HISS predicts that an ordinary bond between two Si atoms near the boundary between SiO2 and Si0.75Ge0.25(001) epitaxially strained to Si (1.6 Å into the Si0.75Ge0.25 from interface 1, total charge 0, reaction: Si-Si + H2S → Si-SH + H-Si) (remark: one path at one site in one model; an end point may not be fully relaxed; the products have a lower arrangement; not checked against measurements) has a final-state energy relative to the isolated neutral site and gas-phase H2S of 2.05 eV.